Formula & Case & Functional & Remark & Result \\
\hline
pristine W(110) & reaction Mo(cht)(CO)3 → Mo(cht)(CO)2* + CO* (Mo(cht)(CO)3 = tricarbonyl(cycloheptatriene)molybdenum), 1.13 nm² of surface per supercell & RPBE//r²SCAN+rVV10 & r2SCAN+rVV10 missed its lab check on barriers & TS energy relative to separated reactants -2.33 eV \\
a-Si$_{2}$N$_{2}$O & reaction Si-N + H2 → Si-H + H-N of one molecule with one Si-N bond, at one 1.88 Å bond selected for low transition-state and product energies, attacked Si coordinated by 4 N, leaving N by 3 Si, Si–N–Si angles of 89° and 156° to the breaking bond & rev-vdW-DF2 on r²SCAN+rVV10 geometries & barely checked against measurements; a learned potential made the glass; probably about 0.2 eV too low, to judge by coupled cluster on molecules & transition-state energy relative to the gas-phase molecule and pristine glass 1.21 eV; activation energy relative to the molecule's lowest-energy state next to the bond 0.62 eV \\
a-HfO$_{2}$ slab with 6.7 surface OH per nm² & reaction O-H* + Hf(NMe2)4 → O-Hf(NMe2)3* + HNMe2 (Hf(NMe2)4 = tetrakis(dimethylamido)hafnium) at a full inhibitor layer of 3-hexyne (bound by hexyne + H* → C6H11*; 2.5 per nm²), less one molecule per cell,, 1.19 nm² of surface per supercell & ωB97M-V//r²SCAN+rVV10 & not checked against measurements; one patch of a glass that a learned potential made & TS energy relative to separated reactants -0.93 eV; activation energy from the adsorbed state 0.25 eV; transition-state destabilization by the inhibitor (positive if raised), inhibited minus uninhibited surface at their respective best sites 1.19 eV; reaction energy with the products still adsorbed, referenced to the separated reactants -2.12 eV; E(separated products) − E(separated reactants) -1.61 eV \\
amorphous SiO$_{2}$ surface with an F coverage of 4.1 nm⁻² & etch step (*O)2SiF2 + Cl(g) → (*O)SiClF2 + *O• (Cl• breaking the Si-O back bond, from the Si side; once the site has reacted with 1 HF), four-coordinate silicon site, initial bond distances 1.56 and 1.57 Å to fluorine, 1.60 and 1.60 Å to oxygen, 1.45 nm² cell & RPBE//r²SCAN+rVV10 & r2SCAN+rVV10 missed its lab check on barriers; one patch of a glass that a learned potential made; one site of one small amorphous model; semilocal DFT tends to lower or remove radicals' barriers; the surface is metastable, as it has a lower form; without the halogen atom's spin-orbit coupling & TS energy relative to separated reactants 1.29 eV \\
bare Cu(111) & reaction [C5H4N]* + Ru(dmbd)(CO)3 → [C5H4N]Ru(dmbd)(CO)2* + CO (Ru(dmbd)(CO)3 = tricarbonyl(2,3-dimethylbutadiene)ruthenium) at a full inhibitor layer of pyridine (bound by pyridine → C5H4N* + ½ H2; 4.7 per nm²), less one molecule per cell,, 1.48 nm² cell & rev-vdW-DF2//r²SCAN+rVV10 & not checked against measurements; from a constrained structure, not a true saddle & TS energy relative to separated reactants 3.13 eV; activation energy from the adsorbed state 3.90 eV \\
amorphous WO3 with 4.1 OH per nm² (a model of tungsten's native oxide) & reaction [C2H5O]* + MoO2Cl2 → Cl* + [C2H5O]MoO2Cl at a full inhibitor layer of ethanol (bound by EtOH + OH* → C2H5O* + H2O; 3.4 per nm²), less one molecule per cell,, 1.46 nm² cell & r²SCAN+rVV10 & not checked against measurements; from a constrained structure, not a true saddle; one patch of a glass that a learned potential made; the true top may be higher & TS energy relative to separated reactants 0.17 eV; activation energy from the adsorbed state 0.94 eV \\
pristine Ru(0001) & reaction HfCp2Me2 → C12H15Hf* + H* (by C-H scission; HfCp2Me2 = bis(cyclopentadienyl)dimethylhafnium) at a full inhibitor layer of pyridine (bound by pyridine → pyridine*; 2.5 per nm²), less one molecule per cell,, 1.57 nm² of surface per supercell & r²SCAN+rVV10 & not checked against measurements & TS energy relative to separated reactants -1.18 eV; activation energy from the adsorbed state 0.44 eV; transition-state destabilization by the inhibitor (positive if raised), inhibited minus uninhibited surface at their respective best sites 0.21 eV; reaction energy with the products still adsorbed, referenced to the separated reactants -2.14 eV \\
AlN(0001) with 75% of the surface Al atoms bearing NH$_{2}$ and 25% bearing NH$_{3}$ & reaction N-H* + MoO2Br2 → N-MoO2Br* + HBr, 1.00 nm² of surface per supercell & r²SCAN+rVV10 & this method missed its lab check on barriers; the polar slab has an unscreened field & TS energy relative to separated reactants -0.25 eV \\
amorphous Si3N4 with 4.3 NH2 and 4.3 NH per nm² & reaction N-H* + Hf(NMe2)4 → N-Hf(NMe2)3* + HNMe2 (Hf(NMe2)4 = tetrakis(dimethylamido)hafnium) at a full inhibitor layer of dichlorodimethylsilane (bound by SiMe2Cl2 + H* → SiC2H6Cl* + HCl; 2.6 per nm²), 1.16 nm² cell & rev-vdW-DF2//r²SCAN+rVV10 & not checked against measurements; its edge-sharing tetrahedra may be unusually reactive; one patch of a glass that a learned potential made; the slab has a lower form & TS energy relative to separated reactants 1.25 eV; activation energy from the adsorbed state 1.93 eV; transition-state destabilization by the inhibitor (positive if raised), inhibited minus uninhibited surface at their respective best sites 1.89 eV; reaction energy with the products still adsorbed, referenced to the separated reactants 1.20 eV; E(separated products) − E(separated reactants) 0.54 eV \\
pristine TiN(100) & reaction [C2H6N]* + Mo(PhEt)2 → [C2H6N]Mo(PhEt)* + PhEt (Mo(PhEt)2 = bis(ethylbenzene)molybdenum) at a full inhibitor layer of bis(dimethylamino)dimethylsilane (bound by SiMe2(NMe2)2 → SiC4H12N* + C2H6N*; 1.1 per nm²), less one molecule per cell,, 1.78 nm² of surface per supercell & r²SCAN+rVV10 & not checked against measurements; a structure isn't fully relaxed; from a constrained structure, not a true saddle; its electronic state is in doubt; the true top may be higher & TS energy relative to separated reactants 1.30 eV \\
pristine Co(0001) & reaction Hf(NMe2)4 → C8H23HfN4* + H* (by C-H scission; Hf(NMe2)4 = tetrakis(dimethylamido)hafnium) at a full inhibitor layer of acetylacetone (enol) (bound by Hacac → C5H7O2* + ½ H2; 2.7 per nm²), less one molecule per cell,, 1.47 nm² of surface per supercell & r²SCAN+rVV10 & not checked against measurements & TS energy relative to separated reactants -0.20 eV; activation energy from the adsorbed state 0.53 eV; reaction energy with the products still adsorbed, referenced to the separated reactants -0.88 eV \\
SiBCN glass (H atomic fraction 8%, model stoichiometry Si$_{28}$B$_{24}$N$_{54}$C$_{8}$H$_{10}$) & reaction Si-N + H2O → Si-OH + H-N of one molecule with one Si-N bond, one representative bond, d(Si–N) = 1.71 Å, attacked Si bound to 3 N + 1 C, leaving N to 1 H + 2 Si, angles to the bond at N = 114°, 128° & r²SCAN on r²SCAN+rVV10 geometries & barely checked against measurements; the glass is a bond-switching model; this glass's gap and easiest reactions may be those of defects; probably about 0.2 eV too low, to judge by coupled cluster on molecules; the attacked bond doesn't fully break & transition-state energy relative to the gas-phase molecule and pristine glass 1.75 eV; activation energy relative to the molecule's lowest-energy state next to the bond 2.23 eV \\
amorphous RuO$_{2}$ film on Ru(0001) bearing 3.8 OH/nm² (model of the native oxide on Ru) & reaction MoOF4 → MoOF3* + F*, 1.57 nm² of surface per supercell & optB88-vdW//r²SCAN+rVV10 & r2SCAN+rVV10 missed its lab check on barriers; a structure isn't fully relaxed; its electronic state is in doubt; one patch of a glass that a learned potential made & TS energy relative to separated reactants -0.89 eV \\
amorphous SiCN:H with a hydrogen content of 39 at.% (simulation cell Si$_{36}$N$_{22}$C$_{28}$H$_{54}$) & reaction Si-C + HBr → Si-Br + H-C of one molecule with one Si-C bond, at one 1.89 Å bond picked for a low transition state, with the attacked Si bonded to 1 H, 2 N and 1 C, and the leaving C to 1 H and 3 Si at angles of 99°, 112° and 124° to the bond & r²SCAN on r²SCAN+rVV10 geometries & barely checked against measurements; the glass is a bond-switching model; probably about 0.2 eV too low, to judge by coupled cluster on molecules; the highest of 2 saddles & transition-state energy relative to the gas-phase molecule and pristine glass 0.82 eV; activation energy relative to the molecule's lowest-energy state next to the bond 1.04 eV \\
hydrogenated amorphous silicon (a-Si:H) containing 10% hydrogen (H$_{12}$Si$_{108}$ supercell) & reaction Si-H + H2 → Si-H + H2 of one molecule with one Si-H bond, lowest of all such bonds tested & r²SCAN on r²SCAN+rVV10 geometries & barely checked against measurements; a learned potential made the glass; some cells of the glass have a lower form; probably about 0.2 eV too low, to judge by coupled cluster on molecules; a higher saddle may lie on the way & transition-state energy relative to the gas-phase molecule and pristine glass 2.00 eV \\
amorphous InGaZnO4 with 6.9 OH per nm² & reaction MoO2Cl2 → MoO2Cl* + Cl* at a full inhibitor layer of butanethiol (bound by BuSH + OH* → C4H9S* + H2O; 5.2 per nm²), 1.16 nm² cell & HSE06-D3(BJ)//r²SCAN+rVV10 & not checked against measurements; an unconfirmed saddle; one patch of a glass that a learned potential made; the slab has a lower form & TS energy relative to separated reactants 0.03 eV; activation energy from the adsorbed state 0.53 eV \\
Si$_{52}$N$_{56}$H$_{16}$ supercell representing Si-rich amorphous SiN:H with 13 at% H & reaction Si-Si + H2O → Si-OH + H-Si of one molecule with one Si-Si bond, one site selected for a low-lying transition state, d(Si–Si) = 2.26 Å, attacked Si with 3 N and 1 Si neighbors, leaving Si with 3 N and 1 Si, ∠ at the latter = 96°, 109° and 122° from this bond & PBE0-D3(BJ) on r²SCAN+rVV10 geometries & barely checked against measurements; the glass is a bond-switching model; probably about 0.2 eV too low, to judge by coupled cluster on molecules; the highest of 2 saddles & transition-state energy relative to the gas-phase molecule and pristine glass 0.97 eV; activation energy relative to the molecule's lowest-energy state next to the bond 1.53 eV \\
amorphous HfAl2O5 & reaction Al-O + NH3 → Al-NH2 + H-O of one molecule with one Al-O bond, at one 1.79 Å bond picked as typical, with the attacked Al bonded to 4 O, and the leaving O to 1 Al and 2 Hf at angles of 120° and 128° to the bond & PBE0-D3(BJ) on r²SCAN+rVV10 geometries & barely checked against measurements; a learned potential made the glass; other bonds change too; probably about 0.2 eV too low, to judge by coupled cluster on molecules; the search is unsure in glasses with a metal; the attacked bond doesn't fully break; a higher saddle may lie on the way & transition-state energy relative to the gas-phase molecule and pristine glass 2.42 eV \\
phosphosilicate glass (PSG) with P:Si = 1:8 (Si$_{32}$P$_{4}$O$_{74}$ model) & reaction P=O + HF → P(F)-OH of one molecule with one P=O bond, mean of representative bonds, n = 3 & PBE0-D3(BJ) on r²SCAN+rVV10 geometries & barely checked against measurements; the glass is a bond-switching model; probably about 0.2 eV too low, to judge by coupled cluster on molecules & transition-state energy relative to the gas-phase molecule and pristine glass 0.70 eV; activation energy relative to the molecule's lowest-energy state next to the bond 1.32 eV \\
hydroxylated m-ZrO$_{2}$($\bar{1}$11) slab carrying 4.5 bridging OH per nm² & reaction O-H* + Hf(NMe2)4 → O-Hf(NMe2)3* + HNMe2 (Hf(NMe2)4 = tetrakis(dimethylamido)hafnium) at a full inhibitor layer of (dimethylamino)trimethylsilane (bound by SiMe3(NMe2) + H* → SiC3H9* + C2H7N; 3.0 per nm²), 1.33 nm² of surface per supercell & HSE06-D3(BJ)//r²SCAN+rVV10 & not checked against measurements; from a constrained structure, not a true saddle & TS energy relative to separated reactants 3.09 eV; activation energy from the adsorbed state 3.87 eV; transition-state destabilization by the inhibitor (positive if raised), inhibited minus uninhibited surface at their respective best sites 5.79 eV \\
Si(100)-(2×1), with one NH2 and one H on each dimer, and every NH2 on the same side of the row & reaction NH2* + aniline → NHPh* + NH3, 1.18 nm² cell & ωB97M-V//r²SCAN+rVV10 with a CCSD(T) cluster correction & r2SCAN+rVV10 missed its lab check on barriers & TS energy relative to separated reactants 0.96 eV \\
porous OSG low-k dielectric (SiCOH) with Si:CH3 = 3:2 (represented by Si$_{27}$C$_{18}$O$_{45}$H$_{54}$) & reaction Si-CH3 + H2O → Si-OH + CH4 of one molecule with one Si-CH3 bond, lowest of all such bonds tested & rev-vdW-DF2 on r²SCAN+rVV10 geometries & barely checked against measurements; the glass is a bond-switching model; probably about 0.2 eV too low, to judge by coupled cluster on molecules; includes a lasting rearrangement of the glass & transition-state energy relative to the gas-phase molecule and pristine glass 1.56 eV \\
otherwise H-covered 4H-SiC(000-1) with bilayer steps & reaction PH3(g) → PH2* + H* (dissociative adsorption) at two neighbouring atoms of a step's edge (bare Si and bare Si), 2.62 nm² cell & HSE06-D3(BJ)//r²SCAN+rVV10 & r2SCAN+rVV10 missed its lab check on barriers; a barrierless path may exist; a spin crossing wasn't calculated; a structure isn't fully relaxed; its electronic state is in doubt & transition state energy with respect to the isolated reactants -0.64 eV \\
pristine Mo(110) & reaction MoCl5 → MoCl4* + Cl* at a full inhibitor layer of phenol (bound by phenol → C6H5O* + ½ H2; 2.6 per nm²), 1.54 nm² of surface per supercell & r²SCAN+rVV10 & not checked against measurements & TS energy relative to separated reactants -1.18 eV; reaction energy with the products still adsorbed, referenced to the separated reactants -1.26 eV \\
a-Al$_{2}$O$_{3}$ slab with 7.2 surface OH per nm² & reaction [C2H3O2]* + WCl5 → Cl* + [C2H3O2]WCl4* at a full inhibitor layer of acetic acid (bound by AcOH + OH* → C2H3O2* + H2O; 5.4 per nm²), 1.11 nm² of surface per supercell & rev-vdW-DF2//r²SCAN+rVV10 & not checked against measurements; from a constrained structure, not a true saddle; one patch of a glass that a learned potential made; the reference layer relaxed to a lower form; the slab has a lower form & TS energy relative to separated reactants 1.11 eV; activation energy from the adsorbed state 2.21 eV \\
OSG (SiCOH) with one methyl group per Si atom (modeled as Si$_{22}$C$_{22}$O$_{33}$H$_{66}$) & reaction Si-CH3 + HF → Si-F + CH4 of one molecule with one Si-CH3 bond, mean of representative bonds, n = 3 & r²SCAN+rVV10 & barely checked against measurements; the glass is a bond-switching model; probably about 0.2 eV too low, to judge by coupled cluster on molecules & transition-state energy relative to the gas-phase molecule and pristine glass 1.41 eV; activation energy relative to the molecule's lowest-energy state next to the bond 1.91 eV \\
amorphous SiCN:H with a hydrogen content of 21 at.% (simulation cell Si$_{46}$N$_{32}$C$_{26}$H$_{28}$) & reaction Si-C + H2O → Si-OH + H-C of one molecule with one Si-C bond, mean of representative bonds, n = 3 & PBE0-D3(BJ) on r²SCAN+rVV10 geometries & barely checked against measurements; the glass is a bond-switching model; this glass's gap and easiest reactions may be those of defects; probably about 0.2 eV too low, to judge by coupled cluster on molecules; many such bonds gave no path & transition-state energy relative to the gas-phase molecule and pristine glass 1.57 eV \\